Simulation summary

sinoite (Si2N2O), P-for-Si substitution adjacent to a P-for-Si substitution (PSi–PSi), charge +1, spin 1/2, about C1 symmetry, nucleus: P with 1 O at 1.50 Å and 3 N at 1.66 Å, part of the defect, 3.44 Å from the atom with the most spin by DD-PBE0 on HSE06 geometries (remark: this charge is never the stable one; the isotropic part lacks core polarization) → isotropic ³¹P hyperfine coupling a 44.5 MHz, axial ³¹P hyperfine coupling b (A∥ = a + 2b) 9.52 MHz
zinc-blende GaP (#216), Nb-for-Ga substitution (NbGa), charge +1, spin 1/2, about D2d symmetry, nucleus: P with 4 Ga at 2.35 to 2.36 Å, 4.55 Å from the atom with the most spin, mean of 4 alike by HSE06 (remark: the isotropic part lacks core polarization) → isotropic ³¹P hyperfine coupling a -1.29 MHz, axial ³¹P hyperfine coupling b (A∥ = a + 2b) 0.95 MHz
zinc-blende InP (#216), interstitial H atom adjacent to a P-site vacancy (H_i–V_P), charge +1, spin 1/2, about Cs symmetry, nucleus: P with 4 In at 2.56 Å, 6.54 Å from the atom with the most spin by HSE06 (remark: this charge is never the stable one; the isotropic part lacks core polarization) → isotropic ³¹P hyperfine coupling a 28.7 MHz, axial ³¹P hyperfine coupling b (A∥ = a + 2b) 4.11 MHz
hexagonal GaN, interstitial N adjacent to a P-for-N substitution (N_i–P_N), charge 0, spin 1/2, about Cs symmetry, nucleus: P with 1 N at 1.61 Å and 4 Ga at 2.17 to 2.67 Å, part of the defect and with the most spin by HSE06 (remark: the isotropic part lacks core polarization) → isotropic ³¹P hyperfine coupling a 146 MHz, axial ³¹P hyperfine coupling b (A∥ = a + 2b) 221 MHz
3C-SiC, interstitial H atom adjacent to a P-for-Si substitution (H_i–P_Si), 3C polytype, charge +1, spin 1/2, about C3v symmetry, nucleus: P with 1 H at 1.72 Å and 3 C at 1.77 Å, part of the defect and with the most spin by DD-PBE0 on HSE06 geometries (remark: this charge is never the stable one; the isotropic part lacks core polarization) → isotropic ³¹P hyperfine coupling a 318 MHz, axial ³¹P hyperfine coupling b (A∥ = a + 2b) 173 MHz